Simulation summary

r²SCAN+rVV10 run on InLiSeTe (space group Cc) finished: average partial charge on lithium by Bader partitioning = 0.88 e, average partial charge on indium by Bader partitioning = 1.00 e, average partial charge on tellurium by Bader partitioning = -0.84 e, average partial charge on selenium by Bader partitioning = -1.04 e
r2SCAN meta-GGA run on AgBa2MgZn2 (space group Ibam) finished: average partial charge on barium by Bader partitioning = 1.05 e, average partial charge on magnesium by Bader partitioning = 1.19 e, average partial charge on silver by Bader partitioning = -0.73 e, average partial charge on zinc by Bader partitioning = -1.28 e
r2SCAN meta-GGA run on Co2Pd5Pt4 (space group P2/m) finished: 3d-projected local density of states at the Fermi level per eV per cobalt atom = 1.13, 4d-projected local density of states at the Fermi level per eV per palladium atom = 0.82, 5d-projected local density of states at the Fermi level per eV per platinum atom = 0.73
r2SCAN meta-GGA run on FeIr3Ti4 (space group I4/mmm) finished: calculated band-gap energy = 0.00 eV
r²SCAN+rVV10 run on K2NdS4Sm (space group P2/m) finished: nearest-neighbour Sm–S distance = 2.82 Å, nearest-neighbour Nd–S distance = 2.85 Å, nearest-neighbour K–S distance = 3.18 Å
r2SCAN meta-GGA run on CoHfZr (space group Ima2) (remark: metallic, and in good metals electrons carry most of the heat) finished: K/G = 3.39, longitudinal sound velocity = 4.09 km s⁻¹, transverse sound velocity = 1.88 km s⁻¹, mean sound speed = 2.12 km s⁻¹, T_D = 240 K, minimum lattice thermal conductivity κ_min = 0.63 W/mK
HSE06 hybrid DFT run on EuCuScSe2S (space group Cmcm) finished: calculated band-gap energy = 1.17 eV
r²SCAN+rVV10 run on Mn3Rb2Se4 (space group Ibam) finished: maximum integrated spin magnetization within an atomic sphere = 4.20 μ_B
r²SCAN+rVV10 run on C28H22Cl2N2 (space group P-1) finished: calculated band-gap energy = 1.43 eV
r2SCAN meta-GGA run on GeLa2Si3Zn4 (space group P-4m2) finished: ρλ along the worst axis = 90.1 ×10⁻¹⁶ Ω m²
r2SCAN meta-GGA run on Au12Mg3Sc (space group P4/mmm) finished: interband contribution to ε_2 at 3 eV = 9.8, interband contribution to ε_2 at 5 eV = 5.5
r2SCAN meta-GGA run on Au2CuZn4 (space group R-3m) (remark: metallic, and in good metals electrons carry most of the heat) finished: K/G = 7.52, longitudinal sound velocity = 3.53 km s⁻¹, transverse sound velocity = 1.19 km s⁻¹, mean sound speed = 1.35 km s⁻¹, T_D = 160 K, minimum lattice thermal conductivity κ_min = 0.52 W/mK
r2SCAN meta-GGA run on GdRuSi (space group P4/nmm) finished: optical reflectivity R at 450 nm = 38 %, optical reflectivity R at 550 nm = 45 %, optical reflectivity R at 633 nm = 44 %, optical reflectivity R at 650 nm = 44 %
r2SCAN meta-GGA run on half-Heusler GeIrTa finished: electron occupation of the 5d subshell per tantalum atom = 3.8, VBM-referenced center of mass of the occupied Ta 5d partial DOS = -2.38 eV, electron occupation of the 5d subshell per iridium atom = 7.9, VBM-referenced center of mass of the occupied Ir 5d partial DOS = -3.30 eV, electron occupation of the 4s subshell per germanium atom = 1.4, VBM-referenced center of mass of the occupied Ge 4s partial DOS = -8.93 eV
r²SCAN+rVV10 run on C10H11CoNO8 (space group P21) finished: hull distance = 137 meV per atom, cohesive energy per atom = 5.01 eV atom⁻¹, crystallographic density D_x = 2.06 g/cm³
r²SCAN+rVV10 shifted to the HSE06 gap run on Cl6GaInPa (space group P-31c) finished: refractive index n (λ → ∞) = 1.81, ε_∞ = 3.27, n(589 nm) = 1.85, long-wavelength refractive-index anisotropy = 0.053, birefringence at 589 nm = 0.057, reciprocal dispersive power = 30